Simulation summary

| Compound | Space group | Case | Theory | Remark | Substitution energy [eV] |
|---|---|---|---|---|---|
| trigonal Hf₂ZrS₅Se | P3m1 | Cl-for-Se substitution, on 1 of 4 sublattice sites | PBE+D3(BJ) | - | -0.65 |
| orthorhombic GaSc₃N₄ | Pmm2 | Cd-for-Ga substitution, on 1 of 4 sublattice sites | PBEsol | doubtful: it includes the strain energy of another functional's geometry | 2.06 |
| GeSi5 | C2/m | As substituting for Si (site 2 of 5), 1 in 30 | PET-OMAD-S (machine-learned potential) | - | 0.29 |
| wollastonite (CaSiO₃) | P1̄ | B-for-Si substitution (site 2 of 3), on 1 of 6 sublattice sites | LDA | doubtful: it includes the strain energy of another functional's geometry | 3.51 |
| Lu2CdS4 | I41/amd | Tl substituting for Cd, 1 in 4 | MACE-MPA-0 (machine-learned potential) | - | 0.96 |
| PdAu2In3 | Cmmm | Ag substituting for Pd, 1 in 6 | r2SCAN | doubtful: it includes the strain energy of another functional's geometry | 0.29 |
| rhombohedral KO₃Br | R3m | Na-for-K substitution, on 1 of 7 sublattice sites | r2SCAN | - | 0.62 |
| cubic Ge₃N₄ | I4̄3d | O-for-N substitution, on 1 of 16 sublattice sites | r2SCAN | - | -0.24 |
| Ta2NbAl9 | Fmmm | W substituting for Ta, 1 in 6 | PET-OMAD-S (machine-learned potential) | - | 0.70 |
| clausthalite (PbSe) | - | Au-for-Pb substitution, on 1 of 16 sublattice sites | PBE | - | 2.31 |
| trigonal Cd₃HgSe₄ | P3m1 | Ga-for-Cd substitution (site 1 of 3), on 1 of 12 sublattice sites | PBE+D3 | doubtful: it includes the strain energy of another functional's geometry | 0.50 |
| tetragonal PtNiCu₆ | P4/mmm | Zn-for-Ni substitution, on 1 of 4 sublattice sites | PBE | - | -0.56 |